Computed values

InGaZnO4 (amorphous, low density, 4.75 g/cm³), Zn atom (bonded to 4 O and 1 H; to 5 O without the defect; 1.92 Å from the defect) at an O vacancy holding two H (charge +2; as one H on metal and a hydroxyl; the missing O was bonded to 2 In, 1 Ga and 1 Zn; nearest metals Zn at 2.0 Å, Ga at 2.1 Å, In at 2.6 Å, In at 2.7 Å and Ga at 3.3 Å)
functional: r²SCAN
remark: not checked against measurements; a learned potential made the glass; without the cell's charged background, about 0.2 eV higher per unit of positive charge; with the core hole its sign may differ
initial-state Zn 1s binding-energy shift (relative to its element's mean in the defect-free film): 0.64 eV
initial-state Zn 1s binding-energy shift (relative to the same atom without the defect): 0.92 eV